crystal	space group	case	functional	remark	axial ⁴⁷Ti hyperfine coupling b (A∥ = a + 2b) [MHz]
MgO	Fm-3m	Sc on Mg's site next to Ti on Mg's site, charge 0, spin 3/2, about C2v symmetry, nucleus: Ti with 6 O at 2.17 to 2.23 Å, part of the defect and with the most spin	DD-PBE0 on HSE06 geometries	transition-metal guests' couplings missed their lab check; the orbital term is left out, and may be large	-2.19